MgHg5SeTe5 [P3m1, trigonal], uniaxial strain ε = -2.25% along [1-100]
functional: DFT-PBEsol
remark: doubtful: the k-mesh, or the interpolation on it, may be too coarse
reflectance at 589 nm: 37.54 %
refractive index at 589 nm: 3.252
extinction coefficient at 589 nm: 1.657

Ta8SeS3 [I4mm, tetragonal]
functional: r²SCAN+D3(BJ)
reflectance at 589 nm: 51.00 %
refractive index at 589 nm: 2.655
extinction coefficient at 589 nm: 2.884
refractive index at 193 nm: 2.028
extinction coefficient at 193 nm: 2.533

HfZrVSe6 [R3, rhombohedral], same cell size and shape as HfZrTaSe6
functional: r²SCAN+D3(BJ)
reflectance at 589 nm: 35.66 %
refractive index at 589 nm: 3.171
extinction coefficient at 589 nm: 1.522
refractive index at 193 nm: 1.637
extinction coefficient at 193 nm: 1.720

MgTaIr2 [Fm-3m, cubic]
functional: DFT-PBEsol
reflectance at 589 nm: 46.34 %
refractive index at 589 nm: 3.505
extinction coefficient at 589 nm: 2.415
refractive index at 193 nm: 1.416
extinction coefficient at 193 nm: 2.406

NbNi3Ge2 [P6_3/mmc, hexagonal]
functional: DFT-PBEsol
reflectance at 589 nm: 50.48 %
refractive index at 589 nm: 3.544
extinction coefficient at 589 nm: 2.825
refractive index at 193 nm: 1.893
extinction coefficient at 193 nm: 2.498

GaBSbAs [Pmm2, orthorhombic]
functional: DFT-r2SCAN
reflectance at 589 nm: 37.53 %
refractive index at 589 nm: 4.113
extinction coefficient at 589 nm: 0.439
refractive index at 193 nm: 1.261
extinction coefficient at 193 nm: 2.781

Mg3BN3 [P4/mmm, tetragonal], ε_biax = +2% in the (001) plane
functional: DFT-PBEsol
reflectance at 589 nm: 15.98 %
refractive index at 589 nm: 2.324
extinction coefficient at 589 nm: 0.122
refractive index at 193 nm: 2.236
extinction coefficient at 193 nm: 1.024

Zr4TiIn5 [P4/mmm, tetragonal]
functional: DFT-r2SCAN
reflectance at 589 nm: 46.96 %
refractive index at 589 nm: 3.083
extinction coefficient at 589 nm: 2.565
refractive index at 193 nm: 1.187
extinction coefficient at 193 nm: 2.901

Rb2KNb3O9 [P3m1, trigonal], pressure: 12 GPa
functional: HSE06+BSE
reflectance at 589 nm: 17.16 %
refractive index at 589 nm: 2.414

L12 PtNi3 [Pm-3m, cubic]
functional: DFT-PBEsol
reflectance at 589 nm: 70.87 %
refractive index at 589 nm: 2.396
extinction coefficient at 589 nm: 4.622
refractive index at 193 nm: 1.396
extinction coefficient at 193 nm: 1.725

Hf4InC2As [P-6m2, hexagonal]
functional: DFT-PBEsol
reflectance at 589 nm: 48.38 %
refractive index at 589 nm: 3.290
extinction coefficient at 589 nm: 2.663
refractive index at 193 nm: 1.952
extinction coefficient at 193 nm: 2.052

ZrCu2Pb [P6_3/mmc, hexagonal]
functional: DFT-r2SCAN
reflectance at 589 nm: 55.99 %
refractive index at 589 nm: 4.791
extinction coefficient at 589 nm: 3.164
refractive index at 193 nm: 1.407
extinction coefficient at 193 nm: 2.330

A15 Nb3Si
functional: DFT-PBEsol
reflectance at 589 nm: 57.20 %
refractive index at 589 nm: 3.575
extinction coefficient at 589 nm: 3.533
refractive index at 193 nm: 1.845
extinction coefficient at 193 nm: 2.471

Ba4PbSeI2 [P2/m, monoclinic], ε_biax = -4.5% in the (001) plane
functional: DFT-PBEsol
reflectance at 589 nm: 24.15 %
refractive index at 589 nm: 2.307
extinction coefficient at 589 nm: 1.109
refractive index at 193 nm: 1.617
extinction coefficient at 193 nm: 1.527

SnGe5Se5Te [P2/m]
functional: DFT-r2SCAN
reflectance at 589 nm: 73.67 %
refractive index at 589 nm: 4.514
extinction coefficient at 589 nm: 6.178
refractive index at 193 nm: 0.907
extinction coefficient at 193 nm: 1.302

CaIrAu [Imma, orthorhombic]
functional: DFT-PBEsol
reflectance at 589 nm: 60.04 %
refractive index at 589 nm: 2.708
extinction coefficient at 589 nm: 3.655
refractive index at 193 nm: 1.626
extinction coefficient at 193 nm: 1.291

Ca3RhO6 [Fm-3m, cubic]
functional: DFT-r2SCAN
reflectance at 589 nm: 12.06 %
refractive index at 589 nm: 1.123
extinction coefficient at 589 nm: 0.775
refractive index at 193 nm: 2.126
extinction coefficient at 193 nm: 1.058

CaZnCdSO6 [R3, rhombohedral]
functional: HSE06+BSE
reflectance at 589 nm: 11.36 %
refractive index at 589 nm: 2.017

Ge3Si3C4 [Imm2, orthorhombic]
functional: DFT-PBEsol
reflectance at 589 nm: 18.95 %
refractive index at 589 nm: 2.405
extinction coefficient at 589 nm: 0.524
refractive index at 193 nm: 2.384
extinction coefficient at 193 nm: 2.793

SrMgSn2Se4 [Cmmm], +1.5% biaxial strain in the (100) plane
functional: DFT-r2SCAN
reflectance at 589 nm: 48.03 %
refractive index at 589 nm: 3.968
extinction coefficient at 589 nm: 2.420
refractive index at 193 nm: 1.506
extinction coefficient at 193 nm: 1.788

Zr2WSi2 [P4/mbm, tetragonal]
functional: TM
reflectance at 589 nm: 52.30 %
refractive index at 589 nm: 3.594
extinction coefficient at 589 nm: 3.006
refractive index at 193 nm: 2.352
extinction coefficient at 193 nm: 2.359

HfRuFeGe [F-43m, cubic]
functional: rev-vdW-DF2
reflectance at 589 nm: 54.43 %
refractive index at 589 nm: 4.722
extinction coefficient at 589 nm: 2.950
refractive index at 193 nm: 1.811
extinction coefficient at 193 nm: 2.464

FeTi2Si2 [C2/m, monoclinic], ε_biax = -3% in the (001) plane
functional: r²SCAN+rVV10
reflectance at 589 nm: 53.88 %
refractive index at 589 nm: 3.353
extinction coefficient at 589 nm: 3.184
refractive index at 193 nm: 2.031
extinction coefficient at 193 nm: 2.073

Cu7Si2 [P-3m1, trigonal], pressure: 12 GPa
functional: DFT (LDA)
reflectance at 589 nm: 44.34 %
refractive index at 589 nm: 2.185
extinction coefficient at 589 nm: 2.358
refractive index at 193 nm: 1.660
extinction coefficient at 193 nm: 1.951